* thermal ALD of MoSi2 on Si-terminated tetragonal MoSi2(112) from MoH2Cp2, then SiH3Cl, doses: 10 Pa for 2 s then 100 Pa for 10 s, with 5 s purges: a mean-field microkinetic model on optB88-vdW//rev-vdW-DF2 (worse than guessing on published processes) (remark: this model missed its lab check; growth from the precursor alone may be false; the model has no sink for the precursor's carbon, so any that stays limits growth; some by-products' volatility is assumed; saturation is unsure, as dense layers rebuild the surface; no growth of MoSi2; that may be false, as this functional puts deposition too far uphill) net areal density of Mo atoms added per cycle at 100 °C 0.00 atoms/nm², net areal density of Si atoms added per cycle at 100 °C 0.00 atoms/nm²
* thermal ALD of Mo2N on Mo/N-terminated β-Mo2N(001) from Mo(N(CH3)2)4, then (CH3)3CNH2, doses: 10 Pa for 2 s then 100 Pa for 10 s, with 5 s purges: a mean-field microkinetic model on RPBE//rev-vdW-DF2 (worse than guessing on published processes) (remark: this model missed its lab check; the model lacks some of a nitride's states, so a lack of growth may be false; the model has no sink for the precursor's carbon, so any that stays limits growth; saturation is unsure, as dense layers rebuild the surface; no growth of Mo2N, with solid Mo2C favoured; that may be false, as this functional puts deposition too far uphill) net areal density of Mo atoms added per cycle at 400 °C 0.00 atoms/nm², net areal density of N atoms added per cycle at 400 °C 0.00 atoms/nm²